Computed values

Task: estimate the HSE06 result for Os on W's site in free-standing monolayer 2H-WSe2 (remark: such sites, shapes and spins missed their lab check).
Answer: net magnetic moment from spin at q = +2 0.0 μB, nearest-neighbour Os–Se distance in charge state +2 2.49 Å, Bader net charge on osmium in charge state +2 0.22 e, net magnetic moment from spin at q = +1 1 μB, nearest-neighbour Os–Se distance in charge state +1 2.45 Å and Bader net charge on osmium in charge state +1 0.26 e

Task: estimate the transition-state theory on r²SCAN+rVV10 result for the reaction Ru(C6H6)(chd) → Ru(C6H6)* + chd (Ru(C6H6)(chd) = (benzene)(1,3-cyclohexadiene)ruthenium) at a full inhibitor layer of bis(dimethylamino)dimethylsilane (bound by SiMe2(NMe2)2 + H* → SiC4H12N* + C2H7N; 2.1 per nm²) on amorphous SiO$_2$ with 4.1 OH per 100 Å² of surface (cell footprint 1.45 nm², gas pressure set to 10 Pa) (remark: not checked against measurements; from a constrained structure, not a true saddle; includes a rearrangement of the surface; one patch of a glass that a learned potential made; the constraint may raise the top; the products lie above the transition state; the slab has a lower form; with estimated vibrations).
Answer: log10 of the first-order pre-exponential factor for reaction of the adsorbed species in s⁻¹ at 250 °C 12.8 and log10[k(250 °C)/s⁻¹] for the adsorbed precursor state reacting -21.3

Task: estimate the ωB97M-V//ωB97X-D3(BJ) result for the fragmentation of LuI into lutetium and iodine atoms in the vapor phase (remark: not checked against measurements; includes a large, rough spin-orbit shift; an atom's spin-orbit lowering may be too small).
Answer: energy required to break the bond at T = 0 K 3.93 eV

Task: estimate the transition-state theory on rev-vdW-DF2//r²SCAN+rVV10 (no better than guessing on published processes) result for the initial uptake of Hf(NO3)4 after the inhibitor aniline (100 Pa; a layer with a one-molecule gap in each cell wherever it stays) on clean Cu(111) compared with amorphous SiO$_2$ with an OH density of 4.1 nm⁻² (precursor supplied at 10 Pa) (remark: this method missed its lab check on sticking probabilities; first steps on ideal surfaces, not a film's selectivity; one patch of a glass that a learned potential made; the slab has a lower form; this approach missed its lab check on selectivity; uptake on Cu(111) is rough).
Answer: log10 of the uptake rate ratio of Cu(111) to SiO$_2$ at 150 °C 4.7, log10 of the uptake rate ratio of Cu(111) to SiO$_2$ at 250 °C 5.0 and log10 of the uptake rate ratio of Cu(111) to SiO$_2$ at 350 °C 5.2

Task: estimate the r²SCAN+rVV10 result for t-phase ZrO$_2$ (P42/nmc) with 6.25% Sc (cation-site basis) and 1.56% compensating O vacancies (O-site basis) (film constrained in plane to the (001) net of the polar phase, biaxially strained by -3%, own lowest-energy orientation, alloy modeled by one Zr$_{30}$Sc$_2$O$_{63}$ SQS) (remark: this method missed its lab check).
Answer: mean static dielectric constant at fixed strain 36.0, total (electronic + ionic) out-of-plane dielectric constant at fixed strain, with the fourfold axis normal to the film 18.9, smallest principal component of the clamped static dielectric tensor 18.9, median principal value of the static relative permittivity tensor, constant strain 40.3 and greatest principal value of the static relative permittivity tensor at zero strain change 48.7

Task: estimate the r²SCAN+rVV10 result for wurtzite AlN co-doped with Mg (16.7% of cation sites) and Si (16.7% of cation sites) (zero stress, one Al$_{32}$Mg$_8$Si$_8$N$_{48}$ special quasirandom structure (SQS)).
Answer: crystal volume per cation-sublattice site 20.96 Å3, c-to-a ratio 1.599 and average internal cell parameter u, in units of c 0.3819

Q: What does rev-vdW-DF2 with spin-orbit coupling give for parallel-stacked bilayer MoSi$_2$N$_4$ (AbBcBbA BcCaCcB) (stacking listed bottom to top, anions in uppercase) (remark: not checked against measurements)?
A: The Γ-point valence band edge referenced to the upper vacuum level is -5.434 eV, the proportion of the valence-band-edge state localised in layer 1 from the bottom is 91 %, the proportion of the valence-band-edge state localised in layer 2 from the bottom is 9 %, the conduction band minimum at K relative to the top vacuum level is -3.836 eV, the fraction of the CBM probability density in layer 1 from the bottom is 0.00 % and the fraction of the CBM probability density in layer 2 from the bottom is 100 %.

Q: What does r2SCAN give for an O atom (bonded to 4 In; 3.70 Å from the defect) at interstitial H (charge +1; as a hydroxyl; nearest metals Ga at 2.7 Å, In at 2.8 Å, In at 2.8 Å, In at 2.8 Å and Zn at 2.9 Å) in amorphous multicomponent oxide with In, Ga and Zn cations in a mole ratio of 3:1:2 (remark: not checked against measurements; a learned potential made the glass; includes a lasting rearrangement of the glass; without the cell's charged background, about 0.2 eV higher per unit of positive charge; with the core hole its sign may differ)?
A: The initial-state oxygen 1s core-electron binding energy minus its mean value in the film without defects is 0.49 eV and the initial-state contribution to the O 1s binding energy shift, referenced to the same atom with no defect present is -0.08 eV.

Task: estimate the HSE06 on r²SCAN geometries result for a Ga atom (bonded to 4 O; 3.99 Å from the defect) at an O vacancy (charge +2; the missing O was bonded to 3 In and 1 Ga; nearest metals In at 2.4 Å, In at 2.6 Å, Ga at 2.7 Å, In at 3.0 Å and Zn at 3.6 Å) in amorphous InGaZnO4 of low density (4.75 g/cm³) (remark: such values missed their lab check; a learned potential made the glass; the structure isn't a minimum in HSE06; includes a lasting rearrangement of the glass).
Answer: NQCC C_Q for Ga-71 -26.5 MHz

Task: estimate the transition-state theory on optB88-vdW//r²SCAN+rVV10 result for RuO4 adsorbed on a full inhibitor layer of trimethoxy(propyl)silane (bound by Si(nPr)(OMe)3 → SiC5H13O2* + CH3O*; 1.7 per nm²) on bare TiN(100) (1.78 nm² cell) (remark: not checked against measurements; with estimated vibrations).
Answer: Arrhenius parameter E$_a$ of molecular desorption at 250 °C 3.36 eV, common logarithm of k$_{des}$ in s⁻¹ for the molecularly adsorbed species leaving intact at 150 °C -22.3, common logarithm of k$_{des}$ in s⁻¹ for the molecularly adsorbed species leaving intact at 250 °C -14.6 and common logarithm of k$_{des}$ in s⁻¹ for the molecularly adsorbed species leaving intact at 350 °C -9.4

Task: estimate the RPBE + defect scattering theory result for a Ti$_{Si}$ center in Si2 Zr1 (space group Cmcm, orthorhombic) (4c Si position, closest atom Si at 2.60 Å) (remark: not checked against measurements; it's magnetic in only some functionals).
Answer: direction-averaged residual resistivity per atomic percent in the dilute limit 86.7 μΩ cm per at.%

Q: What does PBE0-D3(BJ)/SMD//B3LYP-D4 give for the cleavage of the Al–O bond by H$_2$O$_2$ (O–O bond retained) in water for the Al(OH)F(H$_2$O)-OAl(OH)$_2$(H$_2$O) cluster model of Al$_2$O$_3$ (microsolvated by 3 extra waters, 1 mol/L etchant, metal binds the entering ligand first) (remark: this method missed its lab check; the change with temperature is unreliable; the metal has fewer neighbors than in many solids, so may react far more easily than its film; the metal may hold too few waters; ωB97M-V's barriers on metals are below measured ones; forms with a further bridge, which can be much lower, were left out)?
A: The log10 of the Eyring rate constant per bond (s⁻¹) at 80 °C and 1 M etchant is 6.8.

Q: What does r2SCAN give for the polar Pca2₁ phase of Hf$_{0.5}$Zr$_{0.5}$O$_2$ with 12.5 cat.% Fe and compensating vacancies on 3.12% of O sites (zero pressure, single Hf$_{14}$Zr$_{14}$Fe$_4$O$_{62}$ SQS realization, uniform (no nucleation or domain walls) switching via Pbcm with through-plane O displacement past the cations) (remark: not checked against measurements; includes an atom's hop to another site; an electronic state is unsure)?
A: The activation barrier for ferroelectric switching is 140.2 meV per formula unit, the energy of the polarization-reversed state with respect to the starting state, for a fixed dopant arrangement is 19.1 meV per formula unit and the ferroelectric polarization P$_s$ along c, half of the total reversal 2P_s is 73.9 μC/cm2.

Q: What does PBEsol give for the band of the wag of AsH2 bonded to Ge (one mode per cell) at the reacting site after the step AsH3(g) → AsH2* + H* (at neighbouring atoms of two dimers in one row (bare Ge and bare Ge)) on clean Si(001)-2×1 (2.4 nm² cell) (remark: not checked against measurements; the product may have lower forms)?
A: The infrared intensity per cell for polarization perpendicular to the surface is 3.9 km/mol.

Task: estimate the r²SCAN on r²SCAN+rVV10 geometries result for a C atom (bonded to 3 H and C) of intact adsorbed acetic acid on clean monoclinic HfO$_2$(-111) slab (coverage 0.76 × 10¹⁴ cm⁻²) (remark: at best metastable, as a reacted form is lower).
Answer: Bader effective charge of carbon in the ground state 0.03 e, atoms-in-molecules (AIM) charge on C with the core vacancy present and its charge counted -1.09 e and extra electrons in the adsorbate's Bader volumes with the core hole relative to the ground state (overestimate of charge transfer) 0.21

Q: What does HSE06 (partly with r²SCAN force constants) + T-matrix and Boltzmann transport give for a Ge$_{In}$ center in In1 N1 (q = +1, defect density 1×10²⁰ cm⁻³, without phonon-carrier scattering, orientational average) (remark: the same calculation in r2SCAN missed its lab check on dopants that give free carriers)?
A: The lattice thermal conductivity at 300 K with defect scattering from the mass difference only is 98.6 W m-1 K-1.

Q: What does r²SCAN with half a core hole give for an O atom (of a hydroxyl; neighbours In at 2.21 Å (which has 6 O), In at 2.33 Å (6 O), In at 2.44 Å (5 O); H at 1.005 Å; 1.01 Å from the defect) at interstitial H (charge +1; as a hydroxyl; nearest metals In at 2.5 Å, In at 2.6 Å, In at 2.7 Å, In at 2.7 Å and In at 3.0 Å) in amorphous multicomponent oxide with In, Ga and Zn cations in a mole ratio of 5:1:3 (1 eV smearing, energy calibration from the experimental ZnO peak position) (remark: not checked against measurements; a learned potential made the glass)?
A: The X-ray absorption cross-section σ at O K-edge peak 1 of 2 is 0.99 Mb and the cross section at the 2nd of 2 maxima in the O K-edge NEXAFS is 1.41 Mb.

Q: What does PBE0-D3(BJ) give for the gas-phase reaction RhCp(C2H4)(CO) → RhCp(CO) + C2H4 (remark: not checked against measurements; a ground state's spin is unsure)?
A: The bond dissociation enthalpy at 298 K is 203.9 kJ/mol and the reaction entropy ΔS$_r$ (298 K, 1 bar) is 171 J/(mol K).

Q: What does r²SCAN with semicore states give for an O atom (bonded to 3 In at 2.05 to 2.08 Å) in amorphous In-Zn oxide (In:Zn = 1:1) (defect-free, quenched sample 2) (remark: such values missed their lab check; a learned potential made the glass)?
A: The nuclear quadrupole coupling constant C_Q of ¹⁷O is 4.72 MHz.

Task: estimate the r²SCAN ΔSCF result for an In atom (neighbours O at 2.02, 2.07, 2.10 and 2.10 Å; nearest metal Ga at 3.13 Å; 2.7 Å from the defect) at an O vacancy (charge +2; the missing O was bonded to 3 In; nearest metals In at 2.6 Å, In at 2.6 Å, In at 2.7 Å, In at 3.1 Å and In at 3.5 Å) in amorphous In-Ga-Zn oxide (In:Ga:Zn = 3:1:1) (remark: not checked against measurements; a learned potential made the glass; without the cell's charged background, about 0.2 eV higher per unit of positive charge).
Answer: In 3d XPS binding energy shift vs. the mean over In atoms in the defect-free film 0.71 eV

Task: estimate the r²SCAN+rVV10//rev-vdW-DF2 result for the reaction TaH2Cp2* → TaH2(Cp)* + (Cp)* on Si-terminated TaSi2(10-12) (remark: the same calculation in rev-vdW-DF2 missed its lab check; the barrier may be far too high, as the path may not begin at the reactant's lowest pose).
Answer: activation energy from the adsorbed reactant 1.41 eV

Q: What does r²SCAN ΔSCF on r²SCAN+rVV10 geometries give for a surface O atom (bonded to 3 Al, and to Hf of the adsorbate; 1.8 Å below the adsorbate-free surface's top heavy atom) beside intact adsorbed HfF4 on a-Al$_2$O$_3$ functionalized with OH at 7.2 groups/nm² (coverage 0.90 × 10¹⁴ cm⁻²) (remark: its lab check passed, but had no case like this; one small patch, and a learned potential made the glass; the surface is metastable, as it has a lower form; a bond of the surface opens)?
A: The O 1s BE (vs. E$_{vac}$ of the adsorbate-free surface, one-point calibration to experiment) is 536.02 eV, the O 1s CLS relative to the substrate component is -0.01 eV, the initial-state part of BE(O 1s) − BE(substrate O 1s) is -0.05 eV and the final-state contribution to the O 1s core-level shift relative to the substrate peak is 0.04 eV.

Q: What does harmonic transition-state theory on rev-vdW-DF2 give for the Si$_3$H$_8$* → SiH$_3$SiH$_2$* + SiH$_3$* step on the ScSi(010) slab with Sc and Si in its terminating layer (bulk axis order c < a < b) (remark: this method missed its lab check on barriers; it probably has a faster way to split)?
A: The 200 °C forward rate constant, log10(k/s⁻¹) is 12.3, the 300 °C forward rate constant, log10(k/s⁻¹) is 12.6, the 400 °C forward rate constant, log10(k/s⁻¹) is 12.7, the log10 of the reverse rate constant in s⁻¹ at 300 °C, per site at unit coverages is 6.6 and the log10 of the reaction probability per incident gas molecule at 300 °C is 0.0.

Task: estimate the optB88-vdW//rev-vdW-DF2 result for CHC(CF)O adsorbed on Cu(111) (remark: the same calculation in rev-vdW-DF2 missed its lab check).
Answer: reaction energy of formation from gaseous CH$_4$, H$_2$O, HF and H$_2$ 6.69 eV